First-principles data

Compound  Case  Theory  Remark  Result
Al/P co-substituted rutile TiO2 (1 Al and 1 P per 8 f.u., each replacing one Ti)  most stable of the configurations tested, unstressed, P1 space group  DD-PBE0 on r²SCAN+rVV10 geometries  not checked against measurements  calculated band gap 3.95 eV
reaction TiH(N(CH3)2)2Cl* + H* → Ti(N(CH3)2)2Cl* + H2* on Al-terminated Al3Ti(110)  -  harmonic transition-state theory on r²SCAN+rVV10//rev-vdW-DF2  the same calculation in rev-vdW-DF2 missed its lab check on barriers; the saddle is only one stage's, and another may be higher; DFT didn't follow the whole path  log10 of the forward rate constant in s⁻¹ (200 °C, per site at unit coverages) 4.4; log10 of the forward rate constant in s⁻¹ (300 °C, per site at unit coverages) 5.9; log10 of the forward rate constant in s⁻¹ (400 °C, per site at unit coverages) 7.0; log10 of the backward rate constant in s⁻¹ (300 °C, per site at unit coverages) 6.2
the gas-phase reaction [BaCl2]2 → 2 BaCl2  -  CCSD(T)//PBE0-D3(BJ)  not checked against measurements  dissociation enthalpy at 298 K 234.9 kJ/mol
fluorinated (111) facet of bixbyite In2O3 carrying 3.4 F per square nanometre  ligand transfer F* + Sn(acac)2 → acac* + SnF(acac), which hands acac to a top In atom (originally bonded to 3 O and 3 F), surface unit cell of 1.78 nm²  r²SCAN+rVV10  the product has a lower form  zero-point correction to the reaction energy (from the separated reactants to the separated products) 0.00 eV